formula	system	functional	remark	result
four-layer hexagonal BaRuO<sub>3</sub>	dilute Al impurity	DFT (r2SCAN)	it replaces Ru	solution enthalpy at the solid solubility limit 0.04 eV; misfit volume ΔV -3.8 Å³ per solute atom
perovskite Ti<sub>3</sub>AlC	dilute Co impurity	DFT (r2SCAN)	it replaces Al	solution enthalpy at the solid solubility limit 0.82 eV; misfit volume ΔV -2.7 Å³ per solute atom; μ<sub>solute</sub> 1.9 μB